1. Rh2ZnPdBi8 in Pmmm: r2SCAN+D3(BJ)-ATM average volume per atom 25.7 Å³ per atom
2. Sr2Zn4Ga3Sn in P-4m2, -1.2% biaxial strain in the (110) plane: PBEsol average volume per atom 20.5 Å³ per atom